Simulation summary

According to r2SCAN, Na6Si2O7 (sodium pyrosilicate) (space group P2/c) has an avg. 1NN shell distance (Na site) of 2.284 Å.